Calculated properties

crystal & symmetry & functional & result \\
\hline
Lu2Br3 & C2/m & r2SCAN+rVV10 & conduction-band density-of-states effective mass 2.3 m0; CB effective density of states at 300 K 8.9e+19 cm⁻³; energy difference between the first and second conduction bands 0.33 eV; hole effective mass m_p* 4.2 m0; hole DOS effective mass 6.6 m0; effective density of states for holes at T = 300 K 4.3e+20 cm⁻³ \\
La12Co6Ni & Im-3 & r2SCAN & electronic DOS at the Fermi energy 0.91 per eV per atom \\
cobalt(II) tetrachloroaluminate & C2/c & r2SCAN+U+rVV10 & single-crystal elastic constant C46 -3.4 GPa \\
BaAg2AlTe4 & I-42m & r2SCAN+rVV10 & formation energy per atom -0.72 eV/atom \\